Simulation summary

crystal & symmetry & case & functional & calculated band gap [eV] \\
\hline
cesium silver bromide Cs$_3$Ag$_2$Br & P4/mmm & - & TASK & 1.68 \\
SrCo$_2$Pb$_2$ intermetallic & I4/mmm & with the lattice vectors of SrCo$_2$Sn$_2$ & r²SCAN-L & 0.00 \\
Au$_2$Nb$_3$ intermetallic & I4/mmm & at 3 GPa & HSEsol & 0.00 \\
BSe & R$\bar{3}$m & (0001) biaxial strain, ε = -1% & rev-vdW-DF2 & 1.91 \\
cadmium tin iodide CdSn$_2$I$_6$ & C2/m & - & TASK & 2.52 \\
Cs6OTe2 & P-3m1 & - & DFT-PBEsol & 1.78 \\
Pd$_2$AlIn$_3$ intermetallic & Pn$\bar{3}$m & - & TPSS & 0.00 \\
mercury zinc sulfide HgZn$_3$S$_4$ & R3m & - & r²SCANh & 1.85 \\